crystal & symmetry & system & functional & remark & thermopower S with 1e+18 carriers/cm³ at 300 K [μV/K] & thermopower S with 1e+19 carriers/cm³ at 300 K [μV/K] & thermopower S with 1e+20 carriers/cm³ at 300 K [μV/K] & thermopower S with 1e+21 carriers/cm³ at 300 K [μV/K] \\
\hline
BiSb₃S₆ & P2₁/m, No. 11 & free holes & r²SCAN + SOC & The undoped crystal's own electrons and holes change the coefficient by 10 μV/K or more up to 10¹⁹ per cm³ at 900 K, and the second set's often at heavier doping and lower temperature too. Those values hang on the gap, and on giving electrons and holes the same relaxation time. r2SCAN usually makes a gap too narrow. HSE06 gives these bands a gap of 1.24 eV & 607 & 409 & 214 & 25 \\